derived from displacements and Berry phases for the dielectric response (r²SCAN+U) gives orthorhombic Cs2CoSiO4 (Cmc21) a mean frequency of the polar vibrations of 107 cm⁻¹.
derived from displacements and Berry phases for the dielectric response (r²SCAN) gives rhombohedral PaV3O6 (R3) a mean frequency of the polar vibrations of 266 cm⁻¹.
derived from displacements and Berry phases for the dielectric response (r²SCAN+U) predicts that MgMnCr4O8 (F-43m) has a mean frequency of the polar vibrations of 399 cm⁻¹.
derived from displacements and Berry phases for the dielectric response (r²SCAN+U) predicts that triclinic Li2NiW2O8 (P-1) has a mean frequency of the polar vibrations of 278 cm⁻¹.
derived from displacements and Berry phases for the dielectric response (r²SCAN+U) predicts that CaLaFeTaO6 (Pc) has a mean frequency of the polar vibrations of 196 cm⁻¹.
derived from displacements and Berry phases for the dielectric response (r²SCAN+U) gives Rh2O3(II)-type ferric oxide (Pbcn) a mean frequency of the polar vibrations of 277 cm⁻¹.
derived from displacements and Berry phases for the dielectric response (r²SCAN) predicts that GdInO3 (P63cm) has a mean frequency of the polar vibrations of 260 cm⁻¹.
derived from displacements and Berry phases for the dielectric response (r²SCAN+U) gives cubic BaSrNiWO6 (F-43m) a mean frequency of the polar vibrations of 145 cm⁻¹.
derived from displacements and Berry phases for the dielectric response (r²SCAN) predicts that orthorhombic Ca3NbO6 (Cmc21) has a mean frequency of the polar vibrations of 215 cm⁻¹.